wurtzite AlN [P63mc], Zr on Al's site, charge 0, spin 1/2, about Cs symmetry, nucleus: N with 3 Al at 1.87 Å and 1 Zr at 2.22 Å, 2.22 Å from the atom with the most spin | r2SCAN on HSE06 geometries (remark: in a test radical the isotropic part was over 25% off the all-electron value) | ¹⁴N Fermi contact hyperfine constant -0.46 MHz | axial part b of the ¹⁴N hyperfine interaction (A∥ = a_iso + 2b) 1.52 MHz